Relaxed structures from a DFT study of the aqueous oxidation of the Ge-Si bond of Ge(OH)2F-SiH3 (a cluster model of SiGe) by HO2⁻; 3 further explicit waters, multistep oxidation

They can include metastable forms and fragments. Learned potentials proposed many of the starting structures.

An intermediate (1 F, 1 Ge, 12 H, 7 O and 1 Si atoms, charge -1, singlet), relaxed in B3LYP-D4 in a continuum of water:
22
pbc="F F F"
O -1.005 0.934 2.176
Ge -1.596 -0.59 1.303
O -0.765 -1.915 2.31
F -3.178 -0.675 2.247
Si -1.906 -0.613 -1.444
O -0.21 -0.55 -1.066
O 0.703 -0.379 -2.233
O 1.708 1.221 1.357
O 1.771 2.009 -1.266
O 1.759 -1.535 0.838
H -0.079 1.122 1.909
H 0.146 -2.006 1.963
H -2.659 -1.882 -1.29
H -1.669 -0.556 -2.941
H -2.767 0.577 -1.224
H 0.087 -0.351 -2.996
H 2.354 1.728 1.87
H 1.759 1.574 0.433
H 1.392 1.218 -1.712
H 1.135 2.72 -1.436
H 1.158 -1.448 0.075
H 1.863 -0.601 1.127

An intermediate (1 F, 1 Ge, 12 H, 7 O and 1 Si atoms, charge -1, singlet), relaxed in B3LYP-D4 in a continuum of water:
22
pbc="F F F"
O 1.754 1.508 -1.294
Ge 0.026 2.505 -0.573
O -0.214 1.358 0.87
F 1.142 3.584 0.45
Si -3.41 -0.465 -0.335
O -1.794 -0.711 0.001
O -1.242 -0.897 -1.371
O 0.806 -2.361 -0.872
O 1.776 0.454 2.405
O 2.617 -0.556 -0.011
H 1.968 -1.268 -0.264
H 1.652 1.236 -2.221
H -3.605 0.735 -1.184
H -4.008 -1.652 -0.989
H -4.038 -0.248 0.994
H 0.527 -3.038 -0.238
H -0.034 -1.8 -1.067
H 2.096 0.682 -0.784
H 1.399 -0.171 3.042
H -0.806 0.607 0.622
H 2.393 -0.315 0.92
H 0.996 0.812 1.896
